Calculations on Ti2NbFe2Pd in I4/mmm with DFT-LDA (remark: doubtful: it includes the strain energy of another functional's geometry) yield a formation energy referenced to the P4/mmm phases of Ti3Fe2Pd and Nb3Fe2Pd of -28.60 meV atom⁻¹.
Calculations on TiNb2Fe2Pd in I4mm with MS2 (remark: doubtful: it includes the strain energy of another functional's geometry) yield a formation energy referenced to the P4/mmm phases of Ti3Fe2Pd and Nb3Fe2Pd of -5.137 meV atom⁻¹.